Simulation summary

According to r²SCAN, interstitial lithium (Li_{i}) in zinc-blende gallium monoarsenide (charge +1) has an avg. Bader charge (4 As sites, 2.5 Å from defect center) of -0.81 e, an avg. Bader charge (6 Ga sites, 2.9 Å from defect center) of 0.63 e and an avg. Bader charge (5 As sites, 4.7 Å from defect center) of -0.66 e.
At the r²SCAN level, the germanium-arsenic pair (GeSi–AsSi) in low quartz (silicon(IV) oxide) (charge -1, atom: As with 4 O at 1.80 to 1.98 Å, part of the defect) shows a ground-state Bader charge of As of 1.82 e.